DFT results

Compound	Symmetry	Theory	Result
Hf2V4Cu3C3	C2/c	r2SCAN meta-GGA	ΔEf -0.47 eV/atom
SrMg6Cu6	Immm	r2SCAN meta-GGA	R(450 nm) 59 %; R(550 nm) 79 %; R(633 nm) 84 %; R(650 nm) 85 %